DFT results

adsorbed RuCl2(CO)3 on Ru(0001) with preadsorbed CH3 at 3.9 per nm², slab cell with a surface area of 1.02 nm²
functional: r2SCAN+rVV10//rev-vdW-DF2
remark: the same calculation in rev-vdW-DF2 missed its lab check on clean surfaces; it may split as it lands; an adsorbed state may be short-lived
ΔE_ads relative to the clean surface (positive = weaker adsorption): 0.52 eV

amorphous indium gallium zinc oxide with an atomic ratio of In:Ga:Zn = 2:1:3, O atom (bonded to 1 In, 1 Ga and 1 Zn at 1.85 to 2.13 Å), defect-free, melt-quenched sample 7
functional: HSE06 on r2SCAN geometries
remark: such values missed their lab check; a learned potential made the glass
¹⁷O quadrupolar coupling constant C_Q: 5.57 MHz